DFT results

- tetragonal Ba2 Cr1 F1 O3 (No. 129): HSE06 hybrid DFT formation energy -2.87 eV/atom
- orthorhombic Ge1 Ru2 (No. 62): DFT (PBEsol) formation energy -0.11 eV/atom
- monoclinic C3 Hf1 N1 Ta4 (No. 8): DFT (PBEsol) formation energy -0.85 eV/atom
- Mg2Cd2S3Te (P3m1): PET-OMat-S (machine-learned potential) formation energy -0.92 eV/atom
- Sn3PbSSe2Te (I4/mmm): DFT-LDA (remark: doubtful: it includes the strain energy of another functional's geometry) formation energy -0.45 eV/atom
- tetragonal Cu1 O1 P1 Th1 (No. 129): r2SCAN meta-GGA formation energy -2.19 eV/atom
- cubic Ba1 Pt1 Sr1 (No. 216): DFT-LDA (remark: doubtful: it includes the strain energy of another functional's geometry) formation energy -0.59 eV/atom
- monoclinic Ag1 Sr2 (No. 12): BEEF-vdW (remark: doubtful: it includes the strain energy of another functional's geometry) formation energy -0.21 eV/atom
- trigonal C1 Mo2 (No. 162): HSE06 hybrid DFT (remark: doubtful: it includes the strain energy of another functional's geometry) formation energy -0.13 eV/atom [experiment: C1 Mo2 (hexagonal, P63/mmc): formation enthalpy = -11 kcal/mol]
- tetragonal Ba5 Ga1 Mg4 (No. 123): PET-OMAD-S (machine-learned potential) formation energy -0.10 eV/atom
- rhombohedral Pb4 S1 Se4 Sn1 (No. 160): PET-MAD-S 1.6 (machine-learned potential) formation energy -0.63 eV/atom
- monoclinic Ga1 I4 K2 Na1 (No. 10): DFT-LDA formation energy -1.40 eV/atom
- tetragonal Hf3 Pd2 Ti1 (No. 99): MACE-MPA-0 (machine-learned potential) formation energy -0.50 eV/atom
- monoclinic Ca2 S6 Sn1 Zr1 (No. 14): DFT (PBEsol) formation energy -1.42 eV/atom
- tetragonal Ga2 La1 Y1 (No. 123): r2SCAN meta-GGA formation energy -0.66 eV/atom
- Pt2AuAg8 (C2/m): r2SCAN+rVV10 (remark: doubtful: it includes the strain energy of another functional's geometry) formation energy -0.02 eV/atom